intermetallic MgTiNi2Bi2 (R3m), (11-20) slab, 8.6 Å film / DFT (PBEsol) / electron affinity: 4.1 eV
rhenium molybdenum oxide ReMoO6 (P4mm), neutral interstitial H (H_i), 32-atom cell / r2SCAN meta-GGA / density of states within about 0.4 eV of the Fermi level: 0.192 states/eV per atom
VO2(B) (C2/m), (001) surface, 18.5 Å film / revPBE / net magnetic moment: 0.3 μB per atom
3C-SiC, (1 1 0) slab, 15.4 Å film, hydrogen-capped / DFT (PBEsol) / ionization potential: 5.0 eV
ZnGeN2 (R3m), (11-20) surface, 6.4 Å film / DFT (PBEsol) / ionization potential: 5.7 eV
CsRbAu2Se2 (Amm2), (010) surface, 14.3 Å film / DFT (PBE) / mean distance to the nearest neighbour: 2.822 Å / distance between the film's outermost nuclei: 11.28 Å / shortest distance between two atoms: 2.450 Å
tin lead germanide SnPbGe2 (Pmn2_1), (1 0 0) slab, 4.4 Å film / rev-vdW-DF2 (remark: doubtful: it includes the strain energy of another functional's geometry) / surface energy: 0.6 J/m²
SrSbBr (Fdd2), (1 0 0) slab, 6.2 Å film / PBE0@PBE (remark: doubtful: the cells may differ in a second way, such as a distortion that only some of them made, so their differences needn't come from the stated change) / ionization potential: 4.7 eV
NiCo2S4 (Fd-3m) / PET-OMat-S (machine-learned potential) / formation energy: -0.5 eV per atom
zinc-blende GaSb, (1 1 0) slab, 8.8 Å film / DFT (PBE) / surface energy: 0.4 J/m²
MoSSe (P6_3mc), 2D slab, 2 layers / r2SCAN meta-GGA (remark: doubtful) / ionization potential: 4.6 eV
intermetallic Ti3TaNbRu5 (Pm) / r2SCAN meta-GGA / density of states within about 0.4 eV of the Fermi level: 0.803 states/eV per atom / energy of mixing from Ti3Nb2Ru5 and Ti3Ta2Ru5 in the P2/m structure: -0.298 meV/atom